DFT results

InGa2As3 in I-4m2, (100) face, 8.3 Å film by r²SCAN -> surface energy 0.64 J/m2
HfZrO4 in P-4m2, N at the O position (NO) (next to 2 Hf), under -1% of biaxial strain in the (001) plane, 6.25% N by PBEsol -> net spin moment of the cell 1 μB, largest spin moment on one atom 0.484 μB
Au3In, (100) film, about 7 Å thick, with Co for the outermost Au by PBEsol -> work function 4.61 eV
CuTi2S4 in I41/amd, In substituting for Cu, 1 in 4 by PBEsol -> substitution energy 0.64 eV